Computed values

Calculations on the V_{Pd} (q = 0) defect (site 3 of 3) in palladium nickel selenide Pd3NiSe6 [R3] (relative to the pure elements, supercell of 30 atoms) with PBEsol yield an energy of formation of 1.31 eV. With PBEsol, we obtain for the Ga_{Hg} defect in Cu2HgSiSe2Te2 [Fmm2] (1 of 4 replaced) a substitution energy of 0.09 eV. Calculations on a neutral Mo-on-Sc antisite in Sc2MoAl3 [R-3m] (24-atom cell, from the pure elements) with TPSS (remark: doubtful: it includes the strain energy of another functional's geometry) yield an energy of formation of 1.60 eV. Calculations on an intermetallic LaAg3Zn2(10-10) slab [P6_3/mmc] (film thickness 11.8 Å) with r²SCAN yield a surface formation energy of 1.06 J/m².